Calculated properties

germanium dangling bond back-bonded to three germanium atoms near the interface of GeO2 with Ge(001), 1.5 Å into the Ge from interface 2, total charge 0, reaction: Ge• + H2O → Ge-OH + H by HSE (remark: one path at one site in one model; more than one step, with one saddle converged; not checked against measurements) => transition-state energy relative to the isolated neutral dangling bond and gas-phase H2O 1.74 eV
Si DB with 3 O back-bonds near a nitrided SiO2/Si0.75Ge0.25(110) interface (Si0.75Ge0.25 strained to Si), 6.1 Å into the amorphous SiO2 from interface 1, total charge 0, reaction: Si• + H2O → Si-OH + H by RPBE (remark: one path at one site in one model; the bonds that change differ from those named; only one step of a longer route, starting from an intermediate; not checked against measurements) => transition-state energy relative to the isolated neutral dangling bond and gas-phase H2O 0.64 eV